DFT results

compound	space group	theory	volume [Å³ per atom]
rhombohedral In5NP4	R3m	GFN1-xTB (tight binding)	24.8